Computed values

With LDA, we obtain for Mn₃CoNi₈ (space group #123) ([001]–[100] shear strain: +3.38%) a mean distance to the nearest neighbour of 2.399 Å, a shortest distance from Mn to its first shell of neighbours of 2.394 Å and a longest distance from Mn to its first shell of neighbours of 2.493 Å.
With GGA-PBEsol, we obtain for TiSiC₂ (space group #156) (+2% biaxial strain in (0001), no Poisson relaxation) a mean distance to the nearest neighbour of 1.956 Å, a shortest distance from C to its first shell of neighbours of 1.905 Å and a longest distance from C to its first shell of neighbours of 2.088 Å.
With GGA-PBE, we obtain for a two-dimensional crystal of ScGe₂SbS₅ (εxx = +2%, other strain components zero, x ∥ shortest lattice vector) a mean distance to the nearest neighbour of 2.575 Å, a height between the outermost atoms of 12.39 Å, a shortest distance from Ge to its first shell of neighbours of 2.568 Å and a longest distance from Ge to its first shell of neighbours of 2.921 Å.
Calculations on h-BN (+3% biaxial strain in (0001), no Poisson relaxation) with r²SCAN+rVV10 yield a mean distance to the nearest neighbour of 1.487 Å, a shortest distance from N to its first shell of neighbours of 1.487 Å and a longest distance from N to its first shell of neighbours of 1.487 Å.